Calculated properties

Formula, Symmetry, Theory, Remark, Static dielectric constant
ordered ZnSe₀.₁₂₅Te₀.₈₇₅, P4̄2m, DFT-PBEsol, doubtful, 11
NaKAuP, Ama2, DFT-PBEsol, doubtful, 19
Rb2AuF, R-3m, DFT-PBEsol, -, 8
BaCaCdS₃, Cmcm, DFT-PBEsol, -, 14